Computed values

[r²SCAN+SOC] C₄H₁₄Li₂O₁₂P₄ [C2/c, no. 15], electrons: thermopower S with 1e+18 carriers/cm³ at 300 K = -452 μV/K, thermopower S with 1e+19 carriers/cm³ at 300 K = -259 μV/K, thermopower S with 1e+20 carriers/cm³ at 300 K = -96 μV/K, thermopower S with 1e+21 carriers/cm³ at 300 K = -20 μV/K
[r2SCAN meta-GGA] beta-FeP₄: first moment of the normalized iron partial phonon density of states = 297 cm^-1, first moment of the normalized phosphorus partial phonon density of states = 351 cm^-1